compound, system, method, remark, result
gaseous trihydrido(trimethylamine)aluminium (AlH3(NMe3)), "N atom (bonded to 3 C and Al), isolated-molecule calculation", RPBE ΔSCF on r2SCAN+rVV10 geometries, "its lab check passed, but lacked some of these elements", "N 1s core ionization energy (vacuum-level reference, calibrated using one measured peak) 406.52 eV; ΔBE(N 1s) vs. gas-phase NH3 (reference N bonded to 3 H) 1.00 eV"
(101) surface of α-cristobalite SiO2 with a single-silanol density of 4.9 nm⁻², "N atom (in C12H31AlN3; bonded to 2 C and Al) of reacted Al(NEt2)3 (turned into C12H31AlN3 (with H from the slab, on O)), adsorbed at an areal density of 0.61/nm²", PBEsol ΔSCF on r2SCAN+rVV10 geometries, "its lab check passed, but had no case like this; other products may be lower", "N 1s binding energy (referenced to the vacuum level of the adsorbate-free surface, calibrated to one measured line) 403.00 eV"